Computed values

NbW2C3 in No. 187, 33% unlike-species pairs, P3m1 ordering by PW91 (remark: doubtful: the cells may differ in a second way, such as a distortion that only some of them made, so their differences needn't come from the stated change) -> energy relative to the P3m1 order with 17% unlike pairs -411.6 meV/atom
Ga2AlN3 in P63mc by PET-OMat-S (machine-learned potential) -> energy relative to the P3m1 order with 17% unlike pairs 0.512 meV/atom
Ga2AlAs3 in No. 156, 33% unlike-species pairs, P3m1 ordering by GFN1-xTB (tight binding) -> energy relative to the P3m1 order with 17% unlike pairs -8.268 meV/atom
GaAlN2 in P3m1, P3m1 order with 33% unlike pairs by DFT (LDA) (remark: doubtful: it includes the strain energy of another functional's geometry) -> energy relative to the P3m1 order with 17% unlike pairs 0.804 meV/atom
MgZnO2 in No. 156, 33% unlike-species pairs, P3m1 ordering by MACE-MPA-0 (machine-learned potential) -> energy relative to the P3m1 order with 17% unlike pairs -2.029 meV/atom
SnSiGe2 in No. 156, 33% unlike-species pairs, P3m1 ordering by DFT-PBEsol -> energy relative to the P3m1 order with 17% unlike pairs 0.278 meV/atom
MgZn2O3 in No. 186 by BLYP -> energy relative to the P3m1 order with 17% unlike pairs -2.669 meV/atom
CuPt-ordered Ga2PAs by DFT (LDA) -> energy relative to the P3m1 order with 17% unlike pairs 0.224 meV/atom
In4Se3S in No. 187 by PBE+D3 (remark: doubtful: it includes the strain energy of another functional's geometry) -> energy relative to the P3m1 order with 17% unlike pairs 0.068 meV/atom